First-principles data

[full matrix elements in PBEsol, on HSE06's bands] CsO2Sb [C2/c]: electron mobility from full matrix elements = 9 cm²/(V s)
[full matrix elements in PBEsol, on HSE06's bands] CsLuO2 [R-3m], carriers: electrons: electron mobility from full matrix elements = 69 cm²/(V s)
[full matrix elements in PBEsol, on HSE06's bands] KLiSe [P4/nmm], carriers: electrons: electron mobility from full matrix elements = 81 cm²/(V s)
[full matrix elements in PBEsol, on HSE06's bands] stibnite Sb2S3 [Pnma], carriers: electrons: electron mobility from full matrix elements = 32 cm²/(V s)